Computed values

At the DFT (LDA) level, La₂SeS [P4/mmm] (remark: doubtful: it includes the strain energy of another functional's geometry) shows an enthalpy of mixing ΔH_mix from the Fm3̄m end members LaS and LaSe of 20.21 meV/atom.